[HSE06] beta-Ga2O3 [C2/m], tungsten on the gallium site (W_Ga), 6-coordinate Ga site, mean Ga–O bond length 2.00 Å, spin-only moments 1 μB (charge +2) and 2 μB (charge +1) (remark: the carrier changes its orbital on the way; the host also self-traps holes; from an extrapolated curve; such barriers missed their lab check, and real ones can be far lower): classical barrier for hole capture at charge state +1 (configuration-coordinate diagram) = 1.05 eV
[HSE06] monoclinic HfO2, boron interstitial (B_i), total spin moment of 1 μB in the +2 charge state and 0 μB in the +1 charge state, with a metastable structure in the +1 charge state (remark: one charge is never the lowest (negative U); such barriers missed their lab check, and real ones can be far lower): electron capture barrier E_b (classical, CCD, initial charge state q = +2) = 0.11 eV, Marcus barrier for electron capture in charge state +2 = 0.06 eV